DFT results

formula	space group	method	result
SbTeSe	C2/m	r2SCAN+rVV10	elastic constant (C11) 43.2 GPa; elastic constant (C12) 9.8 GPa; elastic constant (C13) 21.9 GPa; elastic constant (C22) 59.6 GPa; elastic constant (C23) 20.0 GPa; elastic constant (C33) 31.5 GPa
C10H5F3N4S	P-1	r2SCAN+rVV10	elastic constant (C45) -4.9 GPa; elastic constant (C46) -0.1 GPa; elastic constant (C56) 0.6 GPa
Hf2Ag3	P4/nmm	r²SCAN	elastic constant (C11) 162 GPa; elastic constant (C12) 127 GPa; elastic constant (C13) 102 GPa; elastic constant (C33) 185 GPa; elastic constant (C44) 71.3 GPa; elastic constant (C66) 105 GPa
NiNb2Si2	Immm	r²SCAN	elastic constant (C44) 163 GPa; elastic constant (C55) 123 GPa; elastic constant (C66) 147 GPa